Computed values

monoclinic Cs2Rb2RhO4 (space group Cm, no. 8); MACE-MPA-0 (machine-learned potential); transverse sound velocity vt of the polycrystalline aggregate: 1.508 km s⁻¹; Debye temperature from elastic constants: 173.7 K
tetragonal ordered Ba1.5Sr1.5LaIn4 (space group I4/mmm, no. 139); PBEsol; transverse sound velocity vt of the polycrystalline aggregate: 1.757 km s⁻¹; Debye temperature from elastic constants: 181.4 K
orthorhombic Hf3Ir3Co3Al2In (space group Imm2, no. 44); SevenNet-0 (machine-learned potential); transverse sound velocity vt of the polycrystalline aggregate: 1.324 km s⁻¹; Debye temperature from elastic constants: 180.1 K
Nb4VRu3 (space group Cmmm); PET-OMat-S (machine-learned potential); transverse sound velocity vt of the polycrystalline aggregate: 2.855 km s⁻¹; Debye temperature from elastic constants: 379.0 K
orthorhombic MnPdCoNi5 (space group Amm2, no. 38); PET-OMat-S (machine-learned potential); transverse sound velocity vt of the polycrystalline aggregate: 2.812 km s⁻¹; Debye temperature from elastic constants: 413.5 K
Sr6As2PAt3 (space group C2/m); PET-MAD-S 1.6 (machine-learned potential); transverse sound velocity vt of the polycrystalline aggregate: 1.653 km s⁻¹; Debye temperature from elastic constants: 163.5 K
orthorhombic Zr3HfTi2Ge2P (space group Amm2, no. 38); PET-OMAD-S (machine-learned potential); transverse sound velocity vt of the polycrystalline aggregate: 3.146 km s⁻¹; Debye temperature from elastic constants: 399.6 K
orthorhombic Au9Cu2Ag (space group Cmmm, no. 65); PET-OMat-S (machine-learned potential); transverse sound velocity vt of the polycrystalline aggregate: 0.995 km s⁻¹; Debye temperature from elastic constants: 131.3 K
monoclinic Sr2Ni2Pd4Sn (space group C2, no. 5); r2SCAN; transverse sound velocity vt of the polycrystalline aggregate: 1.850 km s⁻¹; Debye temperature from elastic constants: 232.3 K
monoclinic Pd5Pt3Zn3 (space group Cm, no. 8); PET-OMAD-S (machine-learned potential); transverse sound velocity vt of the polycrystalline aggregate: 1.923 km s⁻¹; Debye temperature from elastic constants: 266.1 K
hexagonal Nb5MoC6 (space group P-62m, no. 189); r2SCAN; transverse sound velocity vt of the polycrystalline aggregate: 3.891 km s⁻¹; Debye temperature from elastic constants: 577.1 K
monoclinic ordered Cs0.5Rb0.5Ag3S2 (space group C2/m, no. 12); PBEsol; transverse sound velocity vt of the polycrystalline aggregate: 1.266 km s⁻¹; Debye temperature from elastic constants: 136.1 K